DFT results

Task: estimate the r2SCAN+rVV10 result for Sn$_2$BNSe$_2$ in P2$_1$, monoclinic (temperature: 200).
Answer: largest eigenvalue of κ$_{lat}$ (r2SCAN, phonon BTE, T = 200 K) 10.61 W/m-K, Tr(κ$_L$)/3 of the isotopically pure material at 200 K (BTE, r2SCAN functional) 8.20 W/m-K, relative weight of four-phonon processes in the scattering of heat-conducting phonons at 200 K (r2SCAN Boltzmann transport) 9.3 % and κ-weighted median phonon MFP (r2SCAN, BTE, 200 K) 28.0 nm